First-principles data

Calculations on In4Rh3 (No. 166) with GGA-PBEsol yield an average volume per atom of 18.0 Å³/atom.